DFT results

According to optB88-vdW//r2SCAN+rVV10, the reaction Mo(C6H6)2 → Mo(C6H6)* + C6H6 at a full inhibitor layer of aniline (bound by aniline + OH* → C6H6N* + H2O; 4.5 per nm²), less one molecule per cell, on amorphous Al2O3 with 7.2 OH per nm² (1.11 nm² cell) (remark: not checked against measurements; a structure isn't fully relaxed; one patch of a glass that a learned potential made; the slab has a lower form) has a reaction energy (from the separated reactants to the separated products) of 1.36 eV.